Simulation summary

formula, system, theory, remark, result
SrF2 (111), "reaction Sr* + F* + CH3COOH(g) → Sr(CH3COO)* + HF(g) at a top Sr atom (originally bonded to 7 F), surface unit cell of 1.29 nm²", r²SCAN+rVV10, not checked against measurements, reaction energy of the ligand's uptake 0.21 eV
C substituted at Si sites of the B20 CoSi(001)/bcc Ta(110) coincidence interface, "on the most compressed Si site, 1 solute/1.15 nm², 6:15 surface cells, twisted by 1°, Ta strained by 2.7% and -3.2% in plane", r2SCAN meta-GGA, "not checked against measurements; an idealized interface, with no sites tried inside the Ta; r2SCAN probably overstates its magnetism; a lower structure may exist; a lower, rearranged form isn't counted; may not be fully relaxed; the host has moments that may be an artifact; the interface was relaxed in a higher electronic state", "segregation energy E_seg (zero: solute substituting in bulk CoSi, negative: bound) -0.81 eV"
a-In-Ga-O (cation ratio In:Ga = 2:1), "O atom (bonded to 2 In and 2 Ga; 3.77 Å from the defect) at an O vacancy (charge 0; the missing O was bonded to 1 In and 2 Ga; nearest metals In at 1.5 Å, Ga at 1.9 Å, In at 3.2 Å, Ga at 3.2 Å and Ga at 3.4 Å)", LAK on r²SCAN geometries, such values missed their lab check; a learned potential made the glass; includes a lasting rearrangement of the glass, ¹⁷O quadrupolar coupling constant C_Q -0.87 MHz
MoO2F2 on Mo(110) with 10.7 preadsorbed CO per nm², 1.12 nm² surface supercell, rev-vdW-DF2, this method missed its lab check on clean surfaces; it may split as it lands, adsorption energy difference from the bare surface (positive if weaker) 1.62 eV